Simulation summary

crystal	symmetry	case	theory	remark	result
Ba3Y2S6	I4/mmm	+1.12% shear strain between [100] and [001]	PBEsol	-	energy relative to the unstrained cell 0.076 meV/atom; shear stress 0.090 GPa
BaSb2O6	P-31m	-3.6% biaxial strain in the (11-20) plane, other dimensions held	PET-MAD-S 1.6 (machine-learned potential)	-	energy relative to the unstrained cell 28.92 meV/atom; mean in-plane stress, positive in tension -8.815 GPa
ZrTi2NbSi8	#25	-	MACE-MPA-0 (machine-learned potential)	-	shear modulus (Hill average) 97.67 GPa; Young's modulus (Hill average) 241.7 GPa; Poisson's ratio (Hill average) 0.237; longitudinal speed of sound in a polycrystal 7.825 km/s; transverse speed of sound in a polycrystal 4.593 km/s; elastic Debye temperature 613.6 K
SrMg2CaH8	#164	-	optB88-vdW	doubtful	hole mass (harmonic mean over directions) 1.716 m_e